DFT results

Q: What does r²SCAN+rVV10, from the Fermi surface give for molybdenum telluride (MoTe) (space group P6$_3$/m, No. 176)?
A: The average unscreened plasma frequency is 0.80 eV.